Calculated properties

Ra$_{2}$CuBr$_{6}$ (P2$_{1}$/c) / r²SCAN+U+rVV10 / net magnetic moment μ: 0.11 μ_B/atom
Ba2PrPaS6 (P21/c) / r²SCAN+rVV10 / formation energy: -2.28 eV per atom
Ba$_{3}$LaYS$_{6}$ (R$\bar{3}$c) / r²SCAN+rVV10 / electron effective mass for density of states calculations: 5.3 m0 / effective density of states at the conduction band edge at 300 K: 3e+20 cm^-3 / energy separation to the next conduction band: 0.27 eV / hole mass: 3.0 m0 / m*$_{DOS}$,h: 5.7 m0 / N$_{V}$ (300 K): 3.4e+20 cm^-3
KIn(CO3)2 (R-3) / r2SCAN meta-GGA / energy above the convex hull: 0.0 meV atom⁻¹ / crystal binding energy relative to isolated atoms: 5.30 eV per atom / D$_{calc}$: 3.45 g/cm³
Rb$_{3}$Y$_{2}$BiSe$_{6}$ (C2/m) / r²SCAN+rVV10 / mean Rb Bader volume: 28.2 Å³ / mean Y Bader volume: 15.5 Å³ / mean Bi Bader volume: 23.8 Å³ / mean Se Bader volume: 38.1 Å³
RaSr3Ti4O12 (P4/mmm) / r²SCAN shifted to the HSE06 gap / photon energy at which the direct absorption coefficient reaches 1 μm⁻¹: 3.50 eV / theoretical absorption threshold measured from the band-gap energy: 0.23 eV / photon energy at which the direct absorption coefficient reaches 10 μm⁻¹: 3.91 eV / optical absorption coefficient for vertical transitions at a wavelength of 589 nm: 0.00 per μm / ideal solar conversion efficiency of a 0.5 micron thick PV cell without phonon-assisted absorption: 1.2 %
NaUCl$_{4}$ (C2/m) / r²SCAN+rVV10 shifted to the HSE06 gap / RI (long-wavelength limit): 1.77 / electronic dielectric constant: 3.15 / refractive index n (λ = 589 nm): 1.92 / long-wavelength Δn: 0.101 / 589 nm birefringence: 0.290 / photon energy at which the direct absorption coefficient reaches 1 μm⁻¹: 2.22 eV
Th$_{3}$Al$_{2}$ (P4/mbm) / r2SCAN meta-GGA / bare intraband plasma frequency ħω_p: 3.80 eV / minimum unscreened ħω_p over polarizations: 2.65 eV / ħω of the lowest plasmon: 13.75 eV / plasmonic quality factor −ε$_{1}$/ε$_{2}$ at 633 nm: 0.46 / absorptance averaged over the solar spectrum in the opaque limit: 30 % / visible light transmittance of a 10 nm film: 15 %
NpSbSe$_{4}$ (C2/m) / r²SCAN+rVV10 / density of states at the Fermi level: 0.47 per eV per atom
Cd$_{4}$SF$_{6}$ (P4$_{2}$/nmc) / r²SCAN shifted to the HSE06 gap / RI (long-wavelength limit): 1.77 / electronic dielectric constant: 3.12 / refractive index n (λ = 589 nm): 1.80 / long-wavelength Δn: 0.021 / 589 nm birefringence: 0.026 / Abbe number V$_{d}$: 26
NaEu(C$_{2}$O$_{4}$)(SO$_{3}$)·3H$_{2}$O (P$\bar{1}$) / r²SCAN+rVV10 / C$_{24}$: -3.5 GPa / C$_{25}$: 2.3 GPa / C$_{26}$: -3.3 GPa / C$_{34}$: 5.2 GPa / C$_{35}$: 4.2 GPa / C$_{36}$: -1.2 GPa
PaHBr2 (R3m) / r²SCAN+rVV10 / average QTAIM charge of Pa: 1.92 e / average QTAIM charge of H: -0.62 e / average QTAIM charge of Br: -0.65 e